According to BEEF-vdW, AlGaRh2Fe2Ti2 (P-4m2) has an E_form of -0.69 eV atom⁻¹. According to DFT (r2SCAN), HfIn3Sc3Se8 (R-3m) has a bulk elastic modulus of 39 GPa. According to r²SCAN+D3(BJ), Al3Se2S (P3m1) has an E_form of -0.88 eV atom⁻¹. According to DFT (PBEsol), Ag2ZnPd4 (Immm) has a V/N of 14.9 Å³/atom. At the DFT (r2SCAN) level, MoVSi3C5 (P3m1) shows a volumetric mass density of 4.385 g/cm^3, an average distance from each atom to its closest neighbor of 1.904 Å, an a of 3.097 Å, a lattice parameter c of 13.28 Å and an avg. NN distance at the V site (4 neighbors) of 1.939 Å. According to hybrid DFT (HSE06), Al8As3Sb5 (R3m) has a V/N of 26.9 Å³/atom. At the HISS level, TiMoMgC (P63mc) shows a V/N of 14.3 Å³/atom. At the DFT (PBEsol) level, BiLi2TlCl6 (R-3) (at 1 GPa) shows a V/N of 26.8 Å³/atom. According to PET-OMAD-S (machine-learned potential), InV2N (R3m) has a V/N of 12.9 Å³/atom. According to DFT (PBEsol), Bi2RuO6 (C2/m) (-1.6% equibiaxial strain in (100)) has a V/N of 12.9 Å³/atom. According to DFT (r2SCAN), MoRu2Ni (P4/mmm) has a density of states within about 0.2 eV of the Fermi energy of 0.617 states/eV per atom, a ⟨vF⟩ of 4.895 10⁵ m/s, a polycrystalline shear modulus in the Voigt-Reuss-Hill approximation of 151.5 GPa, a VRH Young's modulus of 388.4 GPa, an elastic tensor component C11 of 455.3 GPa and an elastic tensor component C12 of 186.3 GPa. At the PET-OMat-S (machine-learned potential) level, Fe3Ni2 (P-3m1) shows a frequency of the lowest Γ-point optical mode (negative values denote imaginary frequencies) of 100.5 1/cm.